low-density a-InGaZnO₄ model with ρ = 5.53 g·cm⁻³, O atom (of a hydroxyl; neighbours In at 2.15 Å (which has 6 O), In at 2.19 Å (6 O), In at 2.48 Å (6 O); H at 0.964 Å; 0.96 Å from the defect) at interstitial H (charge +1; as a hydroxyl; nearest metals In at 2.6 Å, Zn at 2.7 Å, In at 2.8 Å, Ga at 3.0 Å and In at 3.1 Å) by r²SCAN with a full core hole (remark: such values missed their lab check; a learned potential made the glass) -> chemical shift of the O K absorption edge onset vs. the same atom with the defect absent 1.75 eV, shift in the center of gravity of the O K-edge absorption relative to the same atom without the defect 1.19 eV
B4 ZnO, nearest-neighbor Na_{Zn}–Si_{Zn} pair, charge +1, C1 symmetry by HSE06 at r²SCAN's lattice -> ⟨d(Si–O)⟩ over 4 O neighbors of the defect Si 1.653 Å
amorphous In-Ga oxide (In:Ga = 1:5), Ga atom (bonded to 4 O at 1.84 to 1.89 Å) (the 2nd highest in coupling of 3 such), defect-free, quenched sample 3 by DFT-r2SCAN (remark: such values missed their lab check; a learned potential made the glass) -> ⁷¹Ga QCC (C_Q) 10.5 MHz, EFG tensor asymmetry 0.87
InGaZnO4 (R3m) with W on 4% of the Ga sites (4.9×10²⁰ cm⁻³), crystal with Ga and Zn in separate layers, periodic array of neutral dopants, at the undoped r2SCAN lattice, site symmetry 3m, no spin-orbit coupling by LAK on r²SCAN geometries (remark: the same calculation in HSE06 missed its lab check; another form is close in energy, and other methods may prefer it) -> calculated host band gap change from the same number of free electrons alone (jellium countercharge, no dopant atoms) 0.006 eV, upward shift of the absorption onset energy (pristine host, same electron density, uniform neutralising background) 0.773 eV, conductivity effective mass of the undoped host with an equal electron concentration in jellium 0.359 m₀, unscreened plasma energy Ep of the undoped host with an equal conduction-electron density on a uniform positive background 1.37 eV
Ru (space group P6₃/mmc), Sᵢ center, most stable site, S next to 6 Ru, S taken from S2 gas by DFT-r2SCAN (remark: not checked against measurements; the small cell strains the interstitial, raising its energy) -> solution energy without ZPE correction 3.37 eV, solution energy E_sol including zero-point energy 3.43 eV
Mo₂C (space group Pbcn), B at a vacancy trap on the Mo sublattice, B next to 1 C and 4 Mo, including the vacancy's formation, B taken from B2H6 with release of H2, removed Mo referred to the pure element by PBEsol on rescaled r²SCAN geometries (remark: not checked against measurements) -> solution energy without ZPE correction 2.69 eV, solution energy including r2SCAN zero-point energy 2.35 eV
Si dangling bond (backed by three O) with added Cl near the interface of SiO2 on Si0.5Ge0.5(001) strained to Si, 3.2 Å into the amorphous SiO2 from interface 2 by DFT-HSE06 (remark: one site in one model; the site was built around H, so may be tight; a lower structure may be missing; not checked against measurements) -> defect passivation energy with a reservoir of Cl₂ molecules and a mid-gap Fermi level in Si₀.₅Ge₀.₅ (negative for an exothermic reaction) -3.62 eV, energy of passivation by HCl with release of 1/2 H₂ (exothermic if negative), Fermi level at mid-gap of Si₀.₅Ge₀.₅ -2.64 eV
hydroxylated monoclinic HfO2(-111), with 2.3 terminal OH, 2.3 bridging OH and 2.3 H2O per nm², C atom (in C8H26N4Zr; bonded to 3 H and N; one of 8 alike) of reacted Zr(NMe2)4 (turned into C8H26N4Zr (with H2 from the slab, on O)), coverage 0.76 per nm² by PBEsol ΔSCF on r²SCAN+rVV10 geometries (remark: not checked against measurements; other products may be lower) -> ΔBE C 1s vs. isolated Zr(NMe2)4 molecule (C bonded to 3 H and N, 8-atom average) 0.12 eV
hexagonal BN, nearest-neighbor O_{N}–O_{N} pair, at the measured lattice, charge -1, spin 1/2, about C1 symmetry, nucleus: B with 2 N at 1.45 to 1.48 Å and 1 B at 1.63 Å, 1.63 Å from the atom with the most spin by DFT-HSE06 -> ¹¹B nuclear quadrupole coupling eQV_zz/h 3.31 MHz, asymmetry parameter of the electric-field-gradient (EFG) tensor 0.61, Voronoi spin population of the atom 0.220 electrons, local s-channel spin population (PAW-sphere projection) 0.007 electrons, integrated p spin density inside the atomic PAW sphere 0.106 electrons
decomposition of surface-bound CH₃CH₂OH to surface-bound CH₃CHOH and H on Rh(111) with 3.0 coadsorbed PF₃ per nm², 1.01 nm² cell by RPBE//rev-vdW-DF2 (remark: not checked against measurements) -> surface reaction energy ΔE, each adsorbate in its own cell 0.06 eV
monolayer of MoS2, then modified (S replaced by 2 O: 8.6 per nm²), recoil ejection of MoO from the surface, kick along the outward normal to the group MoO as a whole with ligands that it shared with its neighbours, which has 3 Mo-S, 3 Mo-O and 1 O-Mo bonds to the surface and whose Mo lies 3.35 Å below the highest atom, 1.40 nm² cell at 0 K, one trajectory after a recoil of 11.96 eV, the departing fragment being the kicked atoms with any ligands that hung on them, less any that have broken away by r²SCAN molecular dynamics -> M_frag (atomic spheres) at 125.77 fs 1.54 Bohr magnetons, M_frag (atomic spheres) at 167.59 fs 1.36 Bohr magnetons, M_frag (atomic spheres) at 221.59 fs 1.44 Bohr magnetons
GaAs(110) with 1 ML OH atop surface Ga and 1 ML H atop surface As (one per site), band of the bend of OH bonded to Ga (4 modes per cell) at the reacting site before the step O-H* + SiMe3(NMe2) → O-SiMe3* + HNMe2, 1.4 nm² cell by r²SCAN+rVV10 (remark: not checked against measurements) -> integrated IR absorption intensity per cell, polarised along the surface normal 71 km/mol